When an O atom (bonded to 3 In and 1 Ga; 2.67 Å from the defect) at an O vacancy (charge 0; the missing O was bonded to 3 In and 1 Ga; nearest metals In at 1.8 Å, In at 2.0 Å, In at 2.2 Å, Ga at 2.4 Å and Ga at 3.3 Å) in amorphous InGaZnO4 is calculated with LAK on r²SCAN geometries (remark: such values missed their lab check; a learned potential made the glass), the C_Q(¹⁷O) is -2.01 MHz.
We ran DFT-HSE06 on Sr on Hf's site next to interstitial H in monoclinic HfO2 (P21/c) (net spin 0 μB at charge +1 and 1 μB at charge 0) (remark: one charge is never the lowest (negative U); the host also self-traps holes; from an extrapolated curve; such barriers missed their lab check, and real ones can be far lower) and found that its height of the crossing point above the initial-state minimum in the configuration coordinate diagram, hole capture at q = 0 is 0.40 eV and its Marcus activation energy for hole capture by the defect in charge state 0 is 0.48 eV.
We ran DFT-r2SCAN on Cr on Be's site in wurtzite BeO (P63mc) (charge -1, 5 unpaired electrons) and found that its dNN(Cr–O) is 1.96 Å, its radial force constant of the shortest Cr–O pair is 10.8 eV/Å², its chromium–oxygen separation for the 2nd through 4th closest neighboring oxygen atoms is 2.01 Å and its Cr–O stretching force constant for the 2nd to 4th nearest O atoms is 9.9 eV/Å².
When the non-polar Pbcn phase of ZrO2 with 18.8% of the cations replaced by Sn (zero stress, one Zr26Sn6O64 special quasirandom structure (SQS)) is calculated with r²SCAN+rVV10, the V/N_cation is 36.54 Å^3.
When a single O-for-Si substitution 0.6 Å under the mixed Co–Si termination of CoSi(100) (oxygen relaxes away from the ideal site) is calculated with rev-vdW-DF2 (remark: this method missed its lab check on pure metals; the clean slab may be magnetic), the E_f(O_Si) referenced to H2O(g) − H2(g) and solid Si is 1.87 eV.
When the reaction Al(N(CH3)2)Cl* → AlCl* + N(CH3)2* on Al-terminated θ-CuAl2(001) is calculated with harmonic transition-state theory on RPBE//rev-vdW-DF2 (remark: the surface itself rearranges; a lower minimum than the products' lies just after the saddle), the log10 of the reverse rate coefficient in s⁻¹ per surface site at 300 °C, for unit coverages of the reacting species is 11.8.
We ran RPBE on r²SCAN geometries on an extra K atom in amorphous Ta4N5 (relaxed from the largest voids, mean over sites) (remark: not checked against measurements; a learned potential made the glass) and found that its solution energy referenced to bulk K is 1.17 eV.
We ran rev-vdW-DF2 on the band of the Si-H stretch of SiH bonded to C and two Cl (one mode per cell) at the reacting site after the step SiH2Cl2(g) → SiHCl2* + H* (at the two atoms of one dimer (bare Si and bare C)) on Si(001)-2×1 surface without adsorbates (computational cell 2.4 nm² in area) (remark: not checked against measurements; the product may have lower forms) and found that its out-of-plane IR intensity per cell is 0.4 km/mol.
When t-phase Hf0.5Zr0.5O2 (P42/nmc) with 6.25% Al (cation-site basis) and 1.56% compensating O vacancies (O-site basis) (lattice-matched to the polar phase's (111) plane under +2% biaxial strain, own minimum-energy orientation, cation disorder from a single Hf15Zr15Al2O63 SQS) is calculated with r²SCAN+rVV10 (remark: this method missed its lab check; the tetragonal cell is distorted, and is tetragonal only on average), the mean static k value at fixed strain is 40.4, the zero-frequency out-of-plane permittivity, strain-clamped, with the fourfold axis roughly 55° from the film normal is 34.0, the minimum principal value of the static relative permittivity tensor at fixed strain is 18.3, the ε2^S (static, ε1^S ≤ ε2^S ≤ ε3^S, principal values) is 40.2 and the largest principal static dielectric constant at fixed strain is 62.8.
We ran r²SCAN-D4//ωB97X-D3(BJ) on the gas-phase dissociation Ga(OMe)2 → Ga(OMe) + OCH3 (remark: not checked against measurements) and found that its BDE(0 K) is 1.55 eV.
When an O atom (bonded to 2 In and 1 Ga at 1.85 to 2.26 Å) in amorphous In-Ga-Zn-O (In:Ga:Zn = 5:1:6) (defect-free, melt-quenched sample 3) is calculated with LAK on r²SCAN geometries (remark: such values missed their lab check; a learned potential made the glass), the C_Q(¹⁷O) is -4.69 MHz.
We ran PBEsol on r²SCAN geometries on the three-layer (111) twin lamella in Au (Fm-3m) (for the pair of bounding faces) (remark: not checked against measurements) and found that its fault energy per unit area is 30.0 mJ/m².
We ran ωB97M-V/C-PCM//B3LYP-D4 with no outer waters and a literature proton hydration energy on the dissociation of [Cd(H2PO4)(H2O)5]⁺ into [Cd(HPO4)(H2O)5] and H⁺ in aqueous solution (ligand, in any protonation state: phosphate) (remark: the same calculation in ωB97M-V/SMD missed its lab check) and found that its pKa (25 °C) is 6.4.
When an ordered monolayer of the carboxylic acid C12H25NO2 (R-COOH → RCOO* + ½ H2, R = 11-aminoundecyl) on clean copper (111) surface (coverage 3.64 molecules nm⁻², 1 per surface cell) is calculated with BEEF-vdW on rev-vdW-DF2 geometries (remark: this kind of calculation missed its lab check; such changes were mostly too negative), the WF shift vs. uncoated substrate is -1.37 eV.
We ran r²SCAN+rVV10//rev-vdW-DF2 on the reaction Rh(MeCp)(chd)(g) + 24 HCOOH(g) → Rh(s) + 36 CO(g) + 39/2 H2(g) + 12 H2O(g) (chd: 1,3-cyclohexadiene) (remark: this method missed its lab check, putting depositions too far uphill) and found that its electronic reaction energy ΔEr is 41.78 eV, its ΔrG at 200 °C, pi = 1 bar for every gas is 6.92 eV, its ΔrG at 300 °C, pi = 1 bar for every gas is 0.90 eV and its ΔrG at 400 °C, pi = 1 bar for every gas is -5.13 eV.
We ran r²SCAN+rVV10 on Si on W's site in free-standing monolayer 2H-WS2 (remark: a lower bound, as the guest's own compounds aren't counted; not checked against measurements) and found that its E_form of the neutral defect, W-rich, Si reference: diamond-structure bulk is 4.16 eV and its E_form of the neutral defect, S-rich, Si reference: diamond-structure bulk is 1.61 eV.
We ran r²SCAN+rVV10 on rev-vdW-DF2 geometries on an ordered monolayer of the thiol C4H10S (R-SH → RS* + H*, R = butyl, H* on a surface anion) on bare monoclinic ZrO2(-111) (remark: not checked against measurements; a small difference, which magnifies errors; at one density or more, protons moved, so the layer isn't quite the equation's product) and found that its differential reaction energy per molecule from 2.25 to 4.51 molecules/nm² (negative = favorable) is -1.0 eV.
We ran ωB97X-D3(BJ) on gaseous tBuNH2 (name: tert-butylamine) and found that its E_ZPE is 4.062 eV.
When an ordered monolayer of the phosphonic acid C12H11O3P (R-PO(OH)2 → RPO3H* + H*, R = biphenyl-4-yl, H* on a surface anion) on bare anatase TiO2(101) slab (coverage 3.45 molecules nm⁻², 2 per surface cell) is calculated with BEEF-vdW on rev-vdW-DF2 geometries (remark: not checked against measurements), the SAM formation energy per molecule vs the unfunctionalized surface and gas-phase precursor (negative if exothermic) is -2.18 eV.
We ran ωB97M-V//PBE0-D3(BJ) on the gas-phase reaction SiH3(nPr) → SiH4 + propene (remark: not checked against measurements) and found that its enthalpy change of the reaction at 298 K is 112.4 kJ mol⁻¹, its reaction Gibbs energy, ΔrG, at T = 298 K and p = 1 bar is 70 kJ mol⁻¹, its reaction Gibbs energy, ΔrG, at T = 500 K and p = 1 bar is 41 kJ mol⁻¹ and its reaction Gibbs energy, ΔrG, at T = 700 K and p = 1 bar is 12 kJ mol⁻¹.
We ran ωB97X-D3(BJ) on gaseous SnCl2 (name: tin dichloride) and found that its E_ZPE is 0.053 eV.
We ran harmonic transition-state theory on optB88-vdW//rev-vdW-DF2 on the reaction Ru(CH2CHCHCH2)(PhEt)* → Ru(CH2CHCHCH2)* + PhEt* on Ru(0001) precovered with 0.6 PhEt per nm² (1.59 nm² cell, PhEt: ethylbenzene) (remark: the same calculation in rev-vdW-DF2 missed its lab check on clean surfaces' barriers; may be too fast, as any rise to the separated fragments isn't counted) and found that its log₁₀ of the forward rate constant kf (s⁻¹) at 200 °C is 12.0, its log₁₀ of the forward rate constant kf (s⁻¹) at 300 °C is 12.2, its log₁₀ of the forward rate constant kf (s⁻¹) at 400 °C is 12.4 and its log10 of the reactive sticking coefficient at 300 °C, neglecting site blocking by the layer is 0.0.
When the ligand transfer O* + NbF5 → O-NbF4* + F*, which hands F to a top Al atom (originally bonded to 3 O) on clean surface of amorphous Al2O3 (periodic surface cell, 1.11 nm² in area) is calculated with transition-state theory on rev-vdW-DF2//r²SCAN+rVV10 (remark: not checked against measurements; a higher saddle may lie on the way; a ligand has nearly transferred in the adsorbed state; one patch of a glass that a learned potential made; other bonds change too), the common logarithm of the elementary-step rate constant in s⁻¹ at 150 °C, referenced to the adsorbed state is 8.9, the common logarithm of the elementary-step rate constant in s⁻¹ at 250 °C, referenced to the adsorbed state is 9.8 and the common logarithm of the elementary-step rate constant in s⁻¹ at 350 °C, referenced to the adsorbed state is 10.5.
When the reaction Pt(acac)* → Pt(CH3C(O)CHC(CH2)O)* + H* on Pt(111) (acac: acetylacetonate) is calculated with harmonic transition-state theory on optB88-vdW//rev-vdW-DF2 (remark: the same calculation in rev-vdW-DF2 missed its lab check on barriers), the log₁₀ of the forward rate constant kf (s⁻¹) at 200 °C is 3.1, the log₁₀ of the forward rate constant kf (s⁻¹) at 300 °C is 4.6, the log₁₀ of the forward rate constant kf (s⁻¹) at 400 °C is 5.6 and the log10 of the reverse rate coefficient in s⁻¹ per surface site at 300 °C, for unit coverages of the reacting species is 4.2.